{"compound": "substitutional Co on the Ru site at the Σ7(321)[-111] symmetric tilt grain boundary in CsCl-type RuAl", "system": "solute concentration per unit boundary area: 3.0 nm⁻²", "method": "PBEsol + Landauer transport", "remark": "the same calculation in r2SCAN missed its lab check on pure metals' clean boundaries; the functionals differ widely on the added resistance; what a magnetic solute adds depends strongly on the functional; the functionals differ on the solute's moment; may not be converged; its magnetic state is unsure", "specific resistance of one spin channel alone (spin up) [fΩ m²]": 1.72, "specific resistance of one spin channel alone (spin down) [fΩ m²]": 1.72}
{"compound": "4H-SiC", "system": "C vacancy defect neighboring a Ge-on-Si substitution (VC–GeSi), hexagonal Si site plus cubic (k) C site, M(q = +1) = 1 μ_B, M(q = 0) = 0 μ_B", "method": "DD-r²SCAN", "remark": "a lower electronic state was found; from an extrapolated curve; such barriers missed their lab check, and real ones can be far lower", "classical capture barrier from the configuration-coordinate curves (electron capture at charge +1) [eV]": 0.42}
{"compound": "a-In–Ga–Zn–O with cation ratio In:Ga:Zn = 4:1:1", "system": "hydroxyl's O at an O vacancy holding two H (charge +2)", "method": "DFT-r2SCAN", "remark": "such values missed their lab check; a learned potential made the glass; some sites aren't minima in HSE06; some sites include a lasting rearrangement of the glass", "size of the quadrupole coupling C_Q of ¹⁷O (mean over 7 sites) [MHz]": 5.28, "size of the quadrupole coupling C_Q of ¹⁷O (lowest of 7 sites) [MHz]": 3.26, "size of the quadrupole coupling C_Q of ¹⁷O (highest of 7 sites) [MHz]": 6.13, "scatter (1σ) of the size of the quadrupole coupling C_Q of ¹⁷O (over 7 sites) [MHz]": 0.97}
{"compound": "adsorbate-free Ru (0001) facet", "system": "C atom (in C2H6N; bonded to 3 H and N; one of 4 alike) of the adsorbed product of the step Ti(NMe2)3* → Ti(NMe2)2* + NMe2* (earlier: Ti(NMe2)4 dissociates at its bond to NMe2), coverage = 0.99/nm2", "method": "r²SCAN ΔSCF on r²SCAN+rVV10 geometries", "remark": "not checked against measurements; the product may have lower forms", "core-level C 1s binding-energy shift (relative to C bonded to 3 H and N in gaseous Ti(NMe2)4, a mean over 8 such atoms, after adding the adsorbate-free surface's work function) [eV]": -0.41, "initial-state part of the C 1s shift (relative to C bonded to 3 H and N in gaseous Ti(NMe2)4, a mean over 8 such atoms, after adding the adsorbate-free surface's work function) [eV]": 2.01, "final-state (screening) part of the C 1s shift (relative to C bonded to 3 H and N in gaseous Ti(NMe2)4, a mean over 8 such atoms, after adding the adsorbate-free surface's work function) [eV]": -2.42}
{"compound": "zb-ZnS(110) at one H2S per top-layer Zn, with 1/3 of the H2S dissociated into SH and H", "system": "reaction S-H* + Si2Cl6 → S-Si(SiCl3)Cl2* + HCl (first ligand exchange; SiCl3 = trichlorosilyl), cell cross-section 1.22 nm² parallel to the surface", "method": "ωB97M-V//r²SCAN+rVV10", "remark": "r2SCAN+rVV10 missed its lab check on barriers; the reference surface relaxed to a lower form", "activation barrier (from the adsorbed state) [eV]": 0.68, "transition-state energy (relative to the separated reactants) [eV]": 0.08, "reverse barrier (from the adsorbed products) [eV]": 0.67, "overall barrier (largest rise from any state to a later one, desorption included) [eV]": 0.68}
{"compound": "reaction Al(EtCp)(CH3)* → Al(EtCp)* + CH3* on Al/Ir-terminated IrAl(110)", "method": "harmonic transition-state theory on optB88-vdW//rev-vdW-DF2", "remark": "the same calculation in rev-vdW-DF2 missed its lab check on barriers; an adsorbate's ring lies on the surface, and has nearly left its metal; close to its periodic image, so may depend on the cell's size; a lower path, on which other bonds change too, may exist; a much lower path may exist", "log10 of the forward rate constant in s⁻¹ (200 °C)": -7.8, "log10 of the forward rate constant in s⁻¹ (300 °C)": -4.4, "log10 of the forward rate constant in s⁻¹ (400 °C)": -2.1}
{"compound": "the reaction SiBr3CH3* → SiBr2CH3* + Br* on Mo/Si-terminated tetragonal MoSi2(110)", "method": "optB88-vdW//rev-vdW-DF2", "remark": "the same calculation in rev-vdW-DF2 missed its lab check; further bonds break past the saddle", "activation barrier from the adsorbed reactant [eV]": 0.41, "energy of the transition state relative to the gas-phase reactant [eV]": -1.92}
{"compound": "monoclinic ZrO2", "system": "Ti-on-Zr substitution neighboring a Hf-on-Zr substitution (TiZr–HfZr), q = -2, S = 1, approximate C1 symmetry", "method": "DD-PBE0 on HSE06 geometries", "net spin on all the Hf atoms [electrons]": 0.01, "net spin on all the O atoms [electrons]": 0.27, "net spin on all the Ti atoms [electrons]": 1.55, "net spin on all the Zr atoms [electrons]": 0.16}
{"compound": "I adatom added to Co/Si-terminated CoSi(100) precovered with I at 6.0 nm⁻²", "system": "1.17 nm² of surface per periodic cell", "method": "rev-vdW-DF2", "shortest bond from adsorbate I to surface Si [Å]": 2.70}
{"compound": "decomposition of SiHI2* to SiHI* and I* on the Sc/Si-terminated (010) surface of ScSi indexed with c < a < b", "method": "optB88-vdW//rev-vdW-DF2", "remark": "the same calculation in rev-vdW-DF2 missed its lab check; the saddle has no imaginary mode on a rigid slab; a reactant or product has no intact minimum; further bonds break past the saddle", "activation barrier from the adsorbed reactant [eV]": 0.00}
{"compound": "Co", "space_group": "No. 225", "system": "unsupported nanowire of diameter 1 nm with its axis along [100], made, periodic cell containing 26 atoms", "method": "RPBE on rescaled PBEsol geometries", "remark": "this method missed its lab check on elements' work functions", "work function [eV]": 4.04}
{"compound": "monolayer SnS2 on a polar monolayer of α-In2Se3-type Al2Se3", "system": "1×1 on 1×1 cells, the polar layer strained to fit, the polar layer's dipole away from SnS2, which lies on its sixfold side", "method": "optB86b-vdW", "remark": "not checked against measurements", "valence band maximum relative to the vacuum above [eV]": -6.474, "conduction band minimum relative to the vacuum above [eV]": -5.394}
{"compound": "cubic Y2O3", "space_group": "Ia-3", "system": "Co on Y's site, in its lowest form at each charge", "method": "DFT-HSE06", "remark": "the supercell may bias an open shell's anisotropy; not checked against measurements", "lowest principal value of the elastic dipole (positive if it expands the crystal) (charge -2, Fermi level at the valence band top) [eV]": 1.2, "middle principal value of the elastic dipole (positive if it expands the crystal) (charge -2, Fermi level at the valence band top) [eV]": 2.8, "highest principal value of the elastic dipole (positive if it expands the crystal) (charge -2, Fermi level at the valence band top) [eV]": 7.6}
{"compound": "diffusion of Re along the coincidence interface between Rh(111) and Ti-terminated TiN(111)", "system": "surface cell ratio 16:13, misorientation 13.9°, ε1 = -0.4% and ε2 = -0.4% in TiN", "method": "RPBE", "remark": "the same calculation in r2SCAN missed its lab check; an idealized interface; metastable, as the host can rebuild around the defect; not relaxed in its magnetic state", "energy of the pair of substitutional Re and a vacancy on Rh sites above the most stable state of Re there [eV]": 1.31}
{"compound": "Ni(111) (clean surface)", "system": "ordered monolayer of the thiol C12H23F3S (R-SH → RS* + ½ H2, R = 12,12,12-trifluorododecyl), 3.21 molecules/nm², 1 per cell", "method": "r²SCAN+rVV10 on rev-vdW-DF2 geometries", "remark": "not checked against measurements", "reaction energy per molecule (from the uncoated surface and the gas, negative if favourable) [eV]": -2.87, "work function of the uncoated surface [eV]": 5.02}
{"compound": "o-HfO2", "space_group": "No. 29", "system": "H in an interstitial position neighboring a Ta-on-Hf substitution (H(i)–Ta(Hf)), charge -3, spin 1/2, about C1 symmetry, nucleus: Ta with 1 H at 1.79 Å and 6 O at 2.11 to 2.35 Å, part of the defect and with the most spin", "method": "r²SCAN on HSE06 geometries", "remark": "transition-metal guests' couplings missed their lab check; the electron may be partly the host's own; the orbital term is left out, and may be large; the isotropic part lacks core polarization; in a test radical the isotropic part was over 25% off the all-electron value", "axial ¹⁸¹Ta hyperfine coupling b (A∥ = a + 2b) [MHz]": 37.6}
{"compound": "Si2H6* → SiH3SiH2* + H* on Ni-precovered, Si-terminated NiSi2(111) (15.6 Ni/nm²)", "system": "1.15 nm² of surface per periodic cell", "method": "r²SCAN+rVV10//rev-vdW-DF2", "remark": "the same calculation in rev-vdW-DF2 missed its lab check on clean surfaces' barriers; the surface itself rearranges; an adsorbate has partly split", "activation barrier from the adsorbed reactant [eV]": 0.55}
{"compound": "OH-terminated amorphous InGaZnO4 (6.9 OH nm⁻²)", "system": "band of the bend of OH bonded to In and Zr (the lower in wavenumber of 2 such; one mode per cell) at the reacting site before the step O-ZrCl3* + H2O → O-ZrCl2(OH)* + HCl (earlier: ZrCl4 binds at O-H and loses Cl as HCl), cell covering 1.2 square nanometres", "method": "DFT-PBEsol", "remark": "not checked against measurements; one small patch, and a learned potential made the glass; other bonds also changed, which the equation doesn't show; rough, from few k-points", "infrared intensity (per cell, summed over both in-plane directions) [km/mol]": 89}
{"compound": "bare NiSi(010), in the setting Pnma, whose b is the shortest axis", "system": "recoil ejection of Si from the surface, kick 25° from the outward normal at a random open azimuth to the Si atom, which has 4 Si-Ni and 1 Si-Si bonds to the surface and lies 0.01 Å below the highest atom, 1.13 nm² cell at 0 K", "method": "DFT-r2SCAN", "mean length of its Si-Ni bonds to the surface (before the kick) [Å]": 2.33, "length of its Si-Si bond to the surface (before the kick) [Å]": 2.46, "Bader charge of the kicked Si (before the kick) [e]": 0.30, "mean Bader charge of the Ni bonded to it (before the kick) [e]": -0.44, "mean Bader charge of the Si bonded to it (before the kick) [e]": 0.50}
{"compound": "the gas-phase insertion SiCl(CH3)3 + GeH2 → CH3Si(CH3)2GeH2Cl", "method": "transition-state theory with Eckart tunneling on PW6B95-D3(BJ)//ωB97X-D3(BJ)", "remark": "the same calculation in ωB97M-V missed its lab check on rates; may be far slower at low pressure", "log10 of the rate constant in cm³ molecule⁻¹ s⁻¹ (100 °C, high-pressure limit)": -16.3, "log10 of the rate constant in cm³ molecule⁻¹ s⁻¹ (200 °C, high-pressure limit)": -15.9, "log10 of the rate constant in cm³ molecule⁻¹ s⁻¹ (300 °C, high-pressure limit)": -15.6, "log10 of the rate constant in cm³ molecule⁻¹ s⁻¹ (400 °C, high-pressure limit)": -15.3}
{"compound": "amorphous Ga2O3", "system": "O atom (neighbours Ga at 1.82 Å (which has 4 O), Ga at 1.86 Å (4 O), Ga at 2.13 Å (5 O)), defect-free, quenched sample 6, rearranged to a lower form, 1 eV broadening, energy scale calibrated to ZnO's measured peak", "method": "r²SCAN with half a core hole", "remark": "not checked against measurements; a learned potential made the glass", "peak cross-section of the O K-edge absorption (1st of 2 peaks) [Mb]": 1.17, "peak cross-section of the O K-edge absorption (2nd of 2 peaks) [Mb]": 0.94}
{"compound": "SiCl4 adsorbate on the Si termination of Mo3Si(110) with an existing N(CH3)2 adlayer (3.7 N(CH3)2 nm⁻²)", "system": "1.35 nm² of surface per periodic cell", "method": "r²SCAN+rVV10//rev-vdW-DF2", "remark": "the same calculation in rev-vdW-DF2 missed its lab check on clean surfaces; the search may have missed a lower arrangement of the layer", "adsorption energy (negative if bound) [eV]": -0.33, "change in adsorption energy from the clean surface (positive if weaker) [eV]": 0.14}
{"compound": "layered hexagonal (held flat) AlN with Zr on 6.25% of the cation sites and compensating vacancies on 2.08% of the cation sites", "system": "clamped to the wurtzite phase's (0001) plane at -3% biaxial strain, one quasi-random Al44Zr3N48 cell", "method": "DFT-PBEsol", "remark": "not checked against measurements", "lattice constant a [Å]": 3.063, "lattice constant c [Å]": 4.633}
{"compound": "C", "space_group": "No. 227", "system": "substitutional Au atom (AuC), charge -2, spin 1/2, about Cs symmetry, nucleus: C with 4 C at 1.52 to 1.55 Å, 5.35 Å from the atom with the most spin, mean of 2 alike", "method": "DFT-HSE06", "principal ¹³C hyperfine value (smallest in size) [MHz]": 23.4, "principal ¹³C hyperfine value (middle in size) [MHz]": 23.7, "principal ¹³C hyperfine value (largest in size) [MHz]": 29.3, "core-polarization part of the isotropic ¹³C hyperfine coupling [MHz]": -1.45}
{"compound": "Si(111) covered with hydrogen except at the reacting site", "system": "band of the bend of SiH bonded to three Si (2 modes per cell) at the reacting site after the step SiH4(g) → SiH3* + H* (at two neighbouring top atoms (bare Si and bare Si)), cell covering 1.2 square nanometres", "method": "DFT-PBEsol", "remark": "not checked against measurements; the product may have lower forms", "infrared intensity (per cell, field normal to the surface) [km/mol]": 0.0}
{"compound": "bare MgO (100) substrate", "system": "F atom (bonded to Xe) of intact adsorbed XeF2, coverage = 0.71/nm2", "method": "r²SCAN+rVV10", "remark": "at best metastable, as a reacted form is lower", "bond length F-Xe [Å]": 1.99, "height above the adsorbate-free surface's top heavy atom [Å]": 4.1}
{"compound": "gas-phase ligand exchange Cu(iPr-amd) + SiH2I2 → CuI + SiH2IN(C(CH3)(NCH(CH3)2))(CH(CH3)2)", "system": "iPr-amd: N,N'-diisopropylacetamidinate", "method": "PW6B95-D3(BJ)//ωB97X-D3(BJ)", "remark": "not checked against measurements", "reaction enthalpy at 298 K [kJ/mol]": -111.1}
{"compound": "bare α-Al2O3(0001)", "system": "band of the antisymmetric N-C stretch of CH3 bonded to N (one mode per cell) at the reacting site after the step SiMe3(NMe2) → SiMe3* + NMe2*, 1.4 nm² cell", "method": "r²SCAN+rVV10", "remark": "other bonds also changed, which the equation doesn't show; the product may have lower forms", "mean length of the stretching bonds [Å]": 1.445, "Cartesian force constant between the bond's two atoms (along the bond) [eV/Å²]": 20.7}
{"compound": "initially bare m-WO3(001) at an oxygen replacement density of 1.8 nm⁻², with 2 Br taking the place of each O", "system": "simulation cell with a 1.08 nm² cross-section parallel to the surface", "method": "r²SCAN+rVV10", "mean Bader charge (added Br bonded to 1 W) [e]": -0.40, "mean Br-W bond length (added Br bonded to 1 W) [Å]": 2.477}
{"compound": "fluorinated (10-10)-oriented wurtzite ZnO, fluorine areal density 11.9×10¹⁴ cm⁻²", "system": "ligand transfer F* + CF3COOH → CF3COO* + HF, which hands CF3COO to a top Zn atom (originally bonded to 4 F and 1 O), simulation cell with a 1.34 nm² cross-section parallel to the surface", "method": "transition-state theory on rev-vdW-DF2//r²SCAN+rVV10", "remark": "r2SCAN+rVV10 missed its lab check on barriers; a lower path may exist; the barrier may be largely the molecule's release from another site; the products lie above the transition state; the saddle may be that of another motion; the surface is metastable, as it has a lower form", "log10 of the rate of crossing the barrier in s⁻¹ (from the gas at 1 Torr, per free site, 150 °C)": 1.7, "log10 of the rate of crossing the barrier in s⁻¹ (from the gas at 1 Torr, per free site, 250 °C)": 1.3, "log10 of the rate of crossing the barrier in s⁻¹ (from the gas at 1 Torr, per free site, 350 °C)": 1.1, "log10 of the rate constant of crossing the barrier in s⁻¹ (from the adsorbed state, 150 °C)": 6.0, "log10 of the rate constant of crossing the barrier in s⁻¹ (from the adsorbed state, 250 °C)": 7.2, "log10 of the rate constant of crossing the barrier in s⁻¹ (from the adsorbed state, 350 °C)": 8.1}
{"compound": "α-cristobalite SiO2(101) slab with 4.9 single Si–OH groups per square nanometer of surface", "system": "reaction Ge-O-H* + AlMe3 → Ge-O-AlMe2* + CH4 (next cycle's ligand exchange; following O-H* + GeCl4 → O-GeCl3* + HCl and then O-GeCl3* + H2O → O-GeCl2(OH)* + HCl and then O-GeCl2(OH)* + H2O → O-GeCl(OH)2* + HCl and then O-GeCl(OH)2* + H2O → O-Ge(OH)3* + HCl; the grafted Ge is bonded to one O of the surface), calculated in a cell of 1.63 square nanometers", "method": "HSE06-D3(BJ)//r²SCAN+rVV10 with a ωB97M-V cluster correction", "remark": "r2SCAN+rVV10 missed its lab check on barriers", "activation barrier (from the adsorbed state) [eV]": 0.64, "transition-state energy (relative to the separated reactants) [eV]": -0.56, "reverse barrier (from the adsorbed products) [eV]": 1.74}
{"compound": "β-Si3N4", "space_group": "P63/m", "system": "Hf on Si's site next to a vacancy of N, on the N site with 3 Si neighbours at a mean 1.73 Å, net spin 0 μB at charge +3 and 1 μB at charge +2, in a metastable form at charge +2", "method": "DFT-HSE06", "remark": "one charge is never the lowest (negative U); such energies were too low in their lab check", "vertical emission energy if radiative (electron capture at charge +3) [eV]": 3.34, "vertical photoionization energy (hole release from charge +3) [eV]": 2.42}